First-principles data

Nb2Mn3Ge in P63/mmc, No. 194; PBEsol; mean density of states in a window of roughly ±0.4 eV centred on E_F 1.071 states/eV per atom; spin polarization near the Fermi level 46.29 %; shear modulus (VRH average) 97.35 GPa; aggregate Young's modulus Y (VRH) 256.0 GPa; C11 357.9 GPa; C12 178.6 GPa
ordered Mg0.75Zn0.25Se0.75Te0.25 in Pmm2, No. 25; r2SCAN (remark: doubtful); directionally averaged hole effective mass (harmonic mean) 0.730 m_e
Lu2Au2In in P4/mbm, No. 127; HSE06 (remark: doubtful); mean density of states in a window of roughly ±0.2 eV centred on E_F 0.464 states/eV per atom
Mg3Sc3CuGe2 in P31m, Sb substituting for Ge, 1 in 6; PBEsol; mean density of states in a window of roughly ±0.4 eV centred on E_F 0.545 states/eV per atom
Ti4MoC5 in R-3m; OFR2 (remark: doubtful: it includes the strain energy of another functional's geometry); ΔE_f -0.87 eV atom⁻¹
ordered In0.25Ga0.5Al0.25Sb in Amm2, No. 38, Sb(In)^×, 32-atom supercell, referenced to the pure elements; SevenNet-0+D3(BJ) (machine-learned potential); energy of formation 0.80 eV
LaY2In(100) surface in I-4m2, No. 119, slab thickness = 9.5 Å; HSE06; calculated electronic band gap 0.00 eV
CaZn3Al in I4mm, No. 107; r2SCAN; calculated electronic band gap 0.00 eV
AlBN2(100) surface in P-4m2, No. 115, slab thickness = 7.0 Å; PBEsol; surface formation energy 2.13 J m⁻²
In2Ga2N3As in Cm, No. 8, As(Ga)^× (site 1 of 2), supercell of 32 atoms; r2SCAN; average outward breathing displacement of the defect's nearest neighbours 0.170 Å; largest atomic shift in the host crystal 0.203 Å
KInS(001) surface in Cmcm, No. 63, slab thickness = 9.0 Å; r2SCAN; ionisation energy 3.93 eV
Zr4C2SbS in P-6m2, No. 187, Sc(Zr) (site 1 of 2), 1 in every 16 substituted; PET-OMat-S (machine-learned potential); substitution energy -0.03 eV
Nb6Mo5Cu(001) surface in Immm, No. 71, slab thickness = 6.7 Å; r2SCAN; vacuum work function 4.86 eV
Ca2Ag in I4/mcm, No. 140, V(Ag)^×, supercell of 24 atoms; HSE06; mean density of states in a window of roughly ±0.4 eV centred on E_F 0.636 states/eV per atom
Heusler ZrNi2In in Fm-3m, Hf substituting for Zr, 1 in 8; vdW-DF-cx; mean density of states in a window of roughly ±0.4 eV centred on E_F 0.740 states/eV per atom
Ba4PtPdBr2 in P2/m, No. 10, Pd(Br)^× (site 2 of 2), supercell of 32 atoms; vdW-DF-cx; mean density of states in a window of roughly ±0.4 eV centred on E_F 0.482 states/eV per atom
ordered In0.25Al0.75P in Pm, No. 6, Zn(Al) (site 2 of 3), 1 in every 12 substituted; HSE06 (remark: doubtful: it includes the strain energy of another functional's geometry); substitution energy 1.98 eV
Fe3Ni7 in C2/m, No. 12; PET-OMat-S (machine-learned potential) (remark: without LO-TO splitting); ω_max(Γ) 277 cm-1
BaSO4 in Pnma, neutral O vacancy (site 2 of 3), 48-atom cell; PBEsol; calculated largest gap near E_F 5.255 eV; calculated occupied-unoccupied gap 5.255 eV
HgZn3S4 in Pm, neutral S interstitial, 32-atom cell, from the pure elements; r²SCAN+rVV10; energy of formation 1.78 eV
TaP in P21/m, No. 11; mTASK; mean density of states in a window of roughly ±0.4 eV centred on E_F 0.384 states/eV per atom
YNb2Ru3 in P4/mmm, No. 123; MS1 (remark: doubtful: it includes the strain energy of another functional's geometry); ΔE_f -0.34 eV atom⁻¹
ScHfN2(11-20) surface in R-3m, No. 166, slab thickness = 9.5 Å; HSE06; calculated electronic band gap 0.00 eV
Sc5In2GaN8 in Cm, O substituting for N (site 7 of 8), 1 in 32; HSE06 (remark: doubtful: the cell isn't fully relaxed); calculated largest gap near E_F 2.288 eV; calculated occupied-unoccupied gap 0.000 eV